Computed values

rSCAN run on Ga3As2Sb [P31m], (10-10) surface, 6.2 Å film finished: E_vac − E_VBM = 5.47 eV
r²SCAN+rVV10 run on IrPdCo2Si2 [P4mm] finished: volume = 12.3 Å^3/atom